Calculated properties

polar orthorhombic (Pca21) ZrO2 with Ca on 3.12% of the cation sites and Nb on 6.25% of the cation sites, stress-free, one quasi-random Zr29Nb2CaO64 cell / r2SCAN+rVV10 / average dynamical charge of Nb, Born (transverse) 6.27 e / average dynamical charge of Zr, Born (transverse) 5.39 e / average dynamical charge of Ca, Born (transverse) 2.59 e / average dynamical charge of O, Born (transverse) -2.68 e
WO<sub>2</sub>(NH<sub>2</sub>)<sub>2</sub> → WO<sub>2</sub>(NH<sub>2</sub>) + NH<sub>2</sub> (gas phase) / r2SCAN-D4//ωB97X-D3(BJ) (remark: not checked against measurements) / energy required to break the bond at T = 0 K 4.25 eV
zinc–tellurium neutral-atom pair in isolation, zero of energy at infinitely separated atoms, lowest electronic state obtained / scalar-relativistic PBE0 (remark: not checked against measurements) / interatomic potential energy U(r) at r = 0.3 Å 9483.7 eV / interatomic potential energy U(r) at r = 0.35 Å 6373.6 eV / interatomic potential energy U(r) at r = 0.4 Å 4488.0 eV / interatomic potential energy U(r) at r = 0.45 Å 3185.4 eV / interatomic potential energy U(r) at r = 0.5 Å 2269.0 eV / interatomic potential energy U(r) at r = 0.6 Å 1240.8 eV
gas-phase silylation Ir(acac)(CO)2 + SiHCl3 → Ir(SiCl3)(CO)2 + Hacac, Hacac: acetylacetone (enol), acac: acetylacetonate / r2SCAN-D4//ωB97X-D3(BJ) (remark: not checked against measurements) / H(TS) − ΣH(isolated starting reactants) at 298 K for step 2 of 2 on the singlet path 82.2 kJ/mol
ionization of [Ta(O<sub>2</sub>)(OH)<sub>3</sub>(H<sub>2</sub>O)<sub>2</sub>] in water to its conjugate base [Ta(O<sub>2</sub>)(OH)<sub>4</sub>(H<sub>2</sub>O)]⁻ and H⁺, ligand, in any protonation state: peroxide / ωB97M-V/SMD//B3LYP-D4 with 12 explicit outer waters (remark: this method missed its lab check; the method's mean absolute error on like measurements is 1.6 log units) / pKa (25 °C) 4.0 / standard Gibbs free energy of reaction at 25 °C 22.8 kJ/mol
single Ru adatom at a B step (with a triangular microfacet) of fcc Co(111) / r2SCAN+rVV10 (remark: this method missed its lab check on barriers) / E<sub>a</sub> for hopping on the upper terrace 0.058 eV / hopping activation energy along the base of the step 0.411 eV / step-descent barrier by hopping, from the upper step edge 1.107 eV / ΔE<sub>ES</sub> for the hopping mechanism, E<sub>TS</sub>(descent) − E<sub>TS</sub>(terrace) 1.154 eV / exchange barrier for interlayer transport down the step, measured from the upper-edge site 0.155 eV / excess energy of the exchange-descent transition state over the terrace-diffusion transition state 0.202 eV
amorphous Ga-Zn oxide (Ga:Zn = 2:1), O atom (bonded to 3 Ga; 2.74 Å from the defect) at an O vacancy (charge 0; the missing O was bonded to 2 Ga and 1 Zn; nearest metals Ga at 1.5 Å, Ga at 1.7 Å, Zn at 2.2 Å, Ga at 3.2 Å and Ga at 3.3 Å) / r²SCAN (remark: such values missed their lab check; a learned potential made the glass) / ¹⁷O C_Q 5.50 MHz / EFG asymmetry parameter η 0.15
cyclo[CCCHCHCHCH](ads) on Ru(0001) / rev-vdW-DF2 / net Bader charge of the adsorbate -0.49 e / adsorbate-induced work function change, one adsorbate per 1.02 nm² -0.70 eV / wavenumber of the stiffest harmonic adsorbate mode 3092 1/cm
bare Mo(110) slab, reaction AlEt3 → AlEt2* + Et* (AlEt3 = triethylaluminium) at a full inhibitor layer of butanethiol (bound by BuSH → C4H9S* + ½ H2; 5.9 per nm²), less one molecule per cell,, supercell area of 1.54 nm² / optB88-vdW//r2SCAN+rVV10 (remark: not checked against measurements; the inhibitors move aside, over an unknown barrier; the top may be a constrained point on the way into the layer) / E<sub>TS</sub> relative to the separated reactants 3.09 eV / TS energy on the inhibited surface relative to that on the uninhibited surface, each at its best site 5.15 eV
process e⁻ + MnBr(CO)<sub>2</sub> → MnBr(CO)⁻ + CO (DEA, gas phase) / PBE0-D3(BJ)//ωB97X-D3(BJ) (remark: not checked against measurements) / thermochemical onset at 0 K -0.54 eV
Lu- and Nb-codoped o-HfO<sub>2</sub> (Pca2₁), Lu at 6.25% and Nb at 6.25% of the cation sublattice, at zero stress, single quasirandom Hf<sub>28</sub>Lu<sub>2</sub>Nb<sub>2</sub>O<sub>64</sub> supercell without domain walls, tensor axes: 1 long axis, 3 along P (P = 0 in fluorite) / HSE (remark: not checked against measurements) / piezoelectric tensor component d<sub>33</sub> -1.6 pm/V / piezoelectric tensor component d<sub>31</sub> -4.8 pm/V / piezoelectric tensor component d<sub>32</sub> -1.5 pm/V / piezoelectric tensor component d<sub>15</sub> -3.8 pm/V / piezoelectric tensor component d<sub>24</sub> 6.2 pm/V / d<sub>33,f</sub> with in-plane substrate clamping, along c -3.25 pm/V
reaction of HF with GeH<sub>2</sub>(OH)–SiH<sub>3</sub> (model compound for SiGe) that cleaves the Ge–Si linkage in aqueous solution, reactants plus 3 explicit H2O, etchant conc. 1 M, direct non-adduct route / r2SCAN-D4/SMD//B3LYP-D4 (remark: this method missed its lab check) / Gibbs energy change ΔG for forming the prereaction complex from the separated reactants at 25 °C 12.7 kJ/mol / free-energy barrier from the separated reactants at 25 °C for forming Ge–F and breaking Ge–Si with 4 H transfers 141.4 kJ/mol / relative free energy of the product complex (PC) at 25 °C, with the sum of the isolated reactants set to zero -12.2 kJ/mol
the gas-phase dissociation WCl5(NHMe) → WCl5 + NHMe / r2SCAN-D4//ωB97X-D3(BJ) (remark: not checked against measurements) / energy required to break the bond at T = 0 K 2.32 eV
3C-carborundum, hydrogen–vacancy defect pair (H<sub>i</sub>–V<sub>C</sub>), 3C polytype, charge 0, spin 1/2, about C2v symmetry, nucleus: Si with 1 H at 1.63 Å and 3 C at 1.87 to 1.89 Å, with the most spin, mean of 2 alike / PBEsol on HSE06 geometries (remark: another electronic state than HSE06's; the isotropic part lacks core polarization) / isotropic hyperfine interaction with the ²⁹Si nucleus -6.31 MHz / axial component b of the ²⁹Si hyperfine tensor (A∥ = a + 2b) -0.98 MHz
GeSi<sub>3</sub> (#115), interstitial boron (B<sub>i</sub>), ordered phase of the alloy / r2SCAN with HSE06 band edges (remark: a lower state may be missing; such peaks were too low in GaN; this method missed its lab check on levels) / emission peak energy for radiative hole capture in charge state -1 0.55 eV
B-Nb2O5 (C2/c), interstitial Si / HSE (remark: a lower state may be missing; this method missed its lab check on levels) / emission FWHM at room temperature for hole capture in charge state +3 0.72 eV
copper (111) (clean starting surface, added hydrogen coverage 18.2 nm⁻²), recoil ejection of H from the surface, T = 0 K, cell area A = 0.66 nm², outward recoil ⊥ surface, outermost H bound to 3 substrate Cu atoms / r2SCAN molecular dynamics (remark: this method missed its lab check on differences between elements' cohesive energies; from the kinematics of one elastic head-on hit from behind, so not a sputtering threshold) / He ion energy required to give the threshold recoil in a head-on elastic collision 3.77 eV / Ne ion energy required to give the threshold recoil in a head-on elastic collision 13.4 eV / Ar ion energy required to give the threshold recoil in a head-on elastic collision 25.2 eV / Kr ion energy required to give the threshold recoil in a head-on elastic collision 51.6 eV / Xe ion energy required to give the threshold recoil in a head-on elastic collision 80.1 eV / minimum incident electron energy to transfer the threshold recoil energy 1.11 keV
gaseous NHiPr, name: isopropylaminyl radical / binary-encounter-Bethe (BEB) theory on Hartree-Fock orbitals with an ωB97M-V threshold (remark: not checked against measurements; its ionization threshold is unsure) / Maxwellian electron-impact ionization rate coefficient at T<sub>e</sub> = 2 eV 1.2e-16 m³/s / Maxwellian electron-impact ionization rate coefficient at T<sub>e</sub> = 3 eV 1.2e-15 m³/s / Maxwellian electron-impact ionization rate coefficient at T<sub>e</sub> = 5 eV 9.8e-15 m³/s / Maxwellian electron-impact ionization rate coefficient at T<sub>e</sub> = 10 eV 5.9e-14 m³/s
gas-phase reaction Te(NEtMe)2 → Te(NHMe)(NEtMe) + C2H4 / CCSD(T)//PBE0-D3(BJ) (remark: not checked against measurements) / enthalpy of reaction at 298 K 77.7 kJ/mol
gaseous SiI(NMe2)⁺, doublet, cation of: (dimethylamido)iodosilicon / ωB97X-D3(BJ) / r(Si-I) 2.345 Å / r(Si-N) 1.645 Å / ∠I–Si–N 123 deg
N_O in amorphous In-Zn oxide (In:Zn = 1:5), at an O site with original bond lengths of 1.96, 1.98 and 2.00 Å (Zn–O) and 2.23 Å (In–O) / HSE06 (relaxed in HSE06) (remark: a learned potential made the glass; not checked against measurements, and a related check on crystals missed; one site in one model) / donor ionization energy (+/0) 0.93 eV / transition level ε(0/−) measured down from the CBM 0.59 eV / transition level ε(+/−) measured from the VBM 1.23 eV / transition level ε(+/0) measured from the VBM 1.06 eV / acceptor ionization energy (0/−) 1.40 eV
an isolated pair of neutral S and Os atoms, lowest electronic state found, relative to the separate atoms / scalar-relativistic LDA (remark: not checked against measurements; lacks spin-orbit coupling, which matters here) / interatomic potential energy U(r) at r = 1.6 Å -0.734 eV / interatomic potential energy U(r) at r = 1.8 Å -4.799 eV / interatomic potential energy U(r) at r = 2 Å -5.870 eV
hydroxylated α-cristobalite SiO<sub>2</sub>(101) (single silanols, 4.9 OH/nm²), N atom (in C4H13MoN2; bonded to 2 C and Mo; N-C 1.46 Å, N-Mo 1.90 Å) of the adsorbed product of the step O-Mo(NMe2)3* → O-MoH(NMe2)2* + MeN=CH2 (earlier: Mo(NMe2)4 binds at O-H and loses NMe2 as HNMe2), coverage 0.61 × 10¹⁴ cm⁻² / r2SCAN ΔSCF on r2SCAN+rVV10 geometries (remark: its lab check passed, but had no case like this; not fully relaxed in its magnetic state; the product may have lower forms) / binding energy E<sub>b</sub> of the nitrogen 1s level with respect to the vacuum level of the surface without adsorbates (calibrated to one measured line) 404.12 eV
bixbyite diindium trioxide (#206), substitutional fluorine impurity at the oxygen site (F<sub>O</sub>), charge +1, C1 symmetry, atom: the defect's F, with 4 In and 2 O as neighbours / HSE06 at r2SCAN's lattice / highest single-atom vibrational wavenumber with all other atoms frozen 356 1/cm
gas-phase dissociative electron attachment e⁻ + Mo(NtBu)Me2 → MoMe2⁻ + NtBu / PBE0-D3(BJ)//ωB97X-D3(BJ) (remark: not checked against measurements; a ground state's spin is unsure) / thermochemical onset at 0 K 3.85 eV
fluorinated m-HfO<sub>2</sub>(-111) with 18.3 F/nm², etch step *HfF5 + *O + HF(g) + H2O(g) → *HfF5-F + *O-H + H2O(g) (HF splitting its H-F bond over HfF5 and O, with H2O as the proton's relay), cell area 1.31 nm² / HSE06-D3(BJ)//r2SCAN+rVV10 (remark: not checked against measurements; the surface is metastable, as it has a lower form) / initial-state coadsorption energy E<sub>coads</sub> for both molecules (negative values indicate binding) -1.78 eV
alpha-titanium, substitutional lithium (Li<sub>Ti</sub>) / GGA-PBEsol (remark: this method missed its lab check) / minimum principal component of the elastic dipole tensor (positive = expansive) -1.5 eV / intermediate principal elastic dipole component (sign convention: positive = expansive) -1.5 eV / elastic dipole tensor, max. principal value (> 0 for expansion) -1.4 eV
GaN(0001) surface with three F atoms per four surface Ga atoms, surface Ga atom (bonded to F and 3 N; 1.7 Å below the surface's top heavy atom; one of 3 alike) / r2SCAN ΔSCF on r2SCAN+rVV10 geometries (remark: its lab check passed, but had no case like this; the slab has an unscreened polarization field; the slab's own field lowers the top's lines by roughly 0.2 eV against the substrate's) / ΔE<sub>B</sub>(Ga 2p3/2) relative to the substrate line -0.08 eV / initial-state contribution to the Ga 2p3/2 core-level shift relative to the substrate peak -0.56 eV
amorphous InGaZnO4 of low density (4.75 g/cm³), O atom (bonded to 2 In and 1 Ga; 2.50 Å from the defect) at an O vacancy (charge 0; the missing O was bonded to 2 In and 1 Ga; nearest metals Ga at 1.6 Å, In at 1.8 Å, In at 2.4 Å, Ga at 3.4 Å and In at 3.6 Å) / r²SCAN (remark: not checked against measurements; a learned potential made the glass; with the core hole its sign may differ) / initial-state O 1s binding energy relative to the average for oxygen in the defect-free film 0.38 eV / O 1s binding energy shift without final-state effects, relative to the same atom in the absence of the defect 0.31 eV
the reaction SiCl2CH3* → CH3* + SiCl2* on Ru/Si-terminated CsCl-type RuSi(110) / harmonic transition-state theory on optB88-vdW//rev-vdW-DF2 (remark: the same calculation in rev-vdW-DF2 missed its lab check on barriers) / log₁₀ of the forward rate constant k<sub>f</sub> (s⁻¹) at 200 °C -0.4 / log₁₀ of the forward rate constant k<sub>f</sub> (s⁻¹) at 300 °C 1.8 / log₁₀ of the forward rate constant k<sub>f</sub> (s⁻¹) at 400 °C 3.4 / log10(k<sub>rev</sub>/s⁻¹) at 300 °C, per site at unit coverages 8.1
CsCl-type NiAl(110) with one adsorbed Ni atom per cell, 93 Å² surface cell / r2SCAN + Boltzmann transport (remark: this method missed its lab check on pure metals) / 1 − p, with p the Fuchs specularity parameter (0 for specular reflection) 0.383 / dρ/d(1/t) per surface in the thick-film limit, averaged over transport directions 5.31 μΩ cm nm / surface-scattering contribution to the resistivity–thickness product per surface, thick-film limit, current along [001] 4.33 μΩ cm nm / surface-scattering contribution to the resistivity–thickness product per surface, thick-film limit, current along [1-10] 6.27 μΩ cm nm / defect cross-section for diffuse scattering 16.6 Å² / defect contribution to resistivity times film thickness, relative to the clean surface and normalized to 1 defect/nm² 2.30 μΩ cm nm
gas-phase reaction Al(CH3CH(CH2)CH3)3 → Al(CH3CH(CH2)CH3)2(CH3) + CH3CHCH2 / CCSD(T)//PBE0-D3(BJ) (remark: not checked against measurements) / enthalpy of reaction at 298 K 79.1 kJ/mol